Within r²SCAN, CaAuAs in P-6m2 (+1.5% uniaxial strain along [1-100]) is found to have a lowest q = 0 optical phonon frequency ν_opt (minus sign if imaginary) of 31.03 1/cm. SrTe in P63/mmc (at 3 GPa) was studied in optB88-vdW, where its lowest q = 0 optical phonon frequency ν_opt (minus sign if imaginary) equals 94.51 1/cm. Within r²SCAN, Cr3Si-type Nb₃Rh (ε = +1% along [110], all other strain components zero) is found to have a lowest q = 0 optical phonon frequency ν_opt (minus sign if imaginary) of 106.5 1/cm. Within PBEsol, Re3Si4 in I4/mmm (at 8 GPa) is found to have a lowest q = 0 optical phonon frequency ν_opt (minus sign if imaginary) of 77.83 1/cm. Within HSE06, SrAuCuSi₂ in I4̄m2, tetragonal (under uniaxial strain of +0.8% in the [001] direction) is found to have a lowest q = 0 optical phonon frequency ν_opt (minus sign if imaginary) of 75.52 1/cm. PtSSe in C2/m (-1.2% biaxial strain in the (100) plane) was studied in HSE06+D3(BJ), where its lowest q = 0 optical phonon frequency ν_opt (minus sign if imaginary) equals 105.6 1/cm. Within HSE12, YAlCO in R3̄m, rhombohedral is found to have a lowest q = 0 optical phonon frequency ν_opt (minus sign if imaginary) of 112.2 1/cm. Within r²SCAN, Rb₂ZnGeSe₄ in I4̄2m, tetragonal ((100) plane strained biaxially by -3%, remaining dimensions unchanged) is found to have a lowest q = 0 optical phonon frequency ν_opt (minus sign if imaginary) of 54.34 1/cm, an average ε_∞ of 5.111 and a n_∞ (orientational average) of 2.261. Within PBEsol, Cu₂Al₃ in P3̄m1, trigonal is found to have a lowest q = 0 optical phonon frequency ν_opt (minus sign if imaginary) of 126.3 1/cm. Mn₂CoGe in F4̄3m, cubic ((001) plane strained biaxially by -3%, remaining dimensions unchanged) was studied in HSE06 (remark: doubtful: the run may have ended in a false, metastable or unconverged electronic or spin state), where its lowest q = 0 optical phonon frequency ν_opt (minus sign if imaginary) equals 176.3 1/cm. L12 Mn₃Ge (under uniaxial strain of +2.4% in the [001] direction) was studied in r²SCAN, where its lowest q = 0 optical phonon frequency ν_opt (minus sign if imaginary) equals 173.1 1/cm. Within r²SCAN, CsAgHfF6 in P312 is found to have a lowest q = 0 optical phonon frequency ν_opt (minus sign if imaginary) of 18.93 1/cm. Within r2SCAN+D3(BJ), TlGaSSe in P63mc (+3.6% biaxial strain in the (0001) plane) is found to have a lowest q = 0 optical phonon frequency ν_opt (minus sign if imaginary) of 18.31 1/cm. SrNiAuCd in R3m, rhombohedral was studied in PBEsol, where its lowest q = 0 optical phonon frequency ν_opt (minus sign if imaginary) equals 70.09 1/cm. Within SevenNet-0 (machine-learned potential), cubic perovskite SrFeO₃ ((110) plane strained biaxially by +3%, remaining dimensions unchanged) is found to have a lowest q = 0 optical phonon frequency ν_opt (minus sign if imaginary) of 82.55 1/cm. MoPt₂ in Immm, orthorhombic (under uniaxial strain of -1% in the [010] direction) was studied in PBEsol, where its lowest q = 0 optical phonon frequency ν_opt (minus sign if imaginary) equals 113.5 1/cm.